Task: estimate the r2SCAN+D3(BJ) result for Ti2PS2 (R-3m).
Answer: enthalpy of formation -1.46 eV atom⁻¹

Q: What does PET-OMAD-S (machine-learned potential) give for Nb$_{4}$N$_{5}$ (I4/m)?
A: The enthalpy of formation is -1.25 eV atom⁻¹.

Q: What does HSE06 give for CuZn$_{8}$ (I4/mmm) (remark: doubtful: it includes the strain energy of another functional's geometry)?
A: The enthalpy of formation is 0.02 eV atom⁻¹.

Task: estimate the PBEsol result for Ni$_{3}$Cu (Imm2).
Answer: enthalpy of formation 0.04 eV atom⁻¹

Task: estimate the optPBE-vdW result for Cs$_{3}$K$_{2}$AgSb$_{2}$ (R-3m) (remark: doubtful: it includes the strain energy of another functional's geometry).
Answer: enthalpy of formation -0.50 eV atom⁻¹

Task: estimate the LDA result for Mg$_{4}$La$_{4}$Bi$_{3}$SbO$_{2}$ (Amm2) (remark: doubtful: it includes the strain energy of another functional's geometry).
Answer: enthalpy of formation -1.38 eV atom⁻¹

Task: estimate the PET-OMat-S (machine-learned potential) result for CoNi7 (Fm-3m).
Answer: enthalpy of formation 0.01 eV atom⁻¹

Task: estimate the r2SCAN result for ZrAu (P4/mmm).
Answer: enthalpy of formation -0.53 eV atom⁻¹

Q: What does PBEsol give for SrNiF$_{6}$ (R-3m)?
A: The enthalpy of formation is -2.45 eV atom⁻¹.

Q: What does LDA give for ordered InTe$_{0.5}$S$_{0.5}$ (R3m) (remark: doubtful: it includes the strain energy of another functional's geometry)?
A: The enthalpy of formation is -0.38 eV atom⁻¹.

Task: estimate the r2SCAN+D3(BJ) result for ordered KInAs$_{0.5}$P$_{0.5}$ (P-1).
Answer: enthalpy of formation -0.56 eV atom⁻¹

Q: What does SevenNet-0 (machine-learned potential) give for Ba3LaO4 (C2/m)?
A: The enthalpy of formation is -2.68 eV atom⁻¹.

Task: estimate the PBEsol result for ScAgGa (P-6m2).
Answer: enthalpy of formation -0.49 eV atom⁻¹

Q: What does r2SCAN+D3(BJ) give for Y3Pd2 (P4/mbm)?
A: The enthalpy of formation is -0.74 eV atom⁻¹.

Task: estimate the PET-OMAD-S+D3(BJ) (machine-learned potential) result for Tl$_{3}$Ga$_{3}$Se$_{4}$Te$_{2}$ (Cm).
Answer: enthalpy of formation -0.23 eV atom⁻¹

Q: What does PBEsol give for CsPbSe$_{3}$ (P-1)?
A: The enthalpy of formation is -0.52 eV atom⁻¹.

Q: What does SevenNet-0 (machine-learned potential) give for CaGa$_{2}$As$_{2}$O$_{7}$ (R32)?
A: The enthalpy of formation is -1.86 eV atom⁻¹.

Task: estimate the PBEsol result for In$_{3}$Ti$_{2}$SnO$_{6}$ (C2/m).
Answer: enthalpy of formation -1.45 eV atom⁻¹

Task: estimate the LDA result for B4Te3SeS4 (P1).
Answer: enthalpy of formation -0.10 eV atom⁻¹

Q: What does PET-OMat-S (machine-learned potential) give for ScVFe2 (P4/mmm)?
A: The enthalpy of formation is -0.15 eV atom⁻¹.

Task: estimate the LDA result for Sn2GeTe3Se (Cm).
Answer: enthalpy of formation -0.15 eV atom⁻¹

Q: What does PBEsol give for Ti$_{2}$Pd$_{2}$Ag (P4/mbm)?
A: The enthalpy of formation is -0.39 eV atom⁻¹.

Q: What does LDA give for TiAuCu$_{2}$ (Fm-3m) (remark: doubtful: it includes the strain energy of another functional's geometry)?
A: The enthalpy of formation is -0.22 eV atom⁻¹.

Task: estimate the HSE06 result for Ti$_{4}$C$_{3}$As (P6$_{3}$/mmc) (remark: doubtful: it includes the strain energy of another functional's geometry).
Answer: enthalpy of formation -1.04 eV atom⁻¹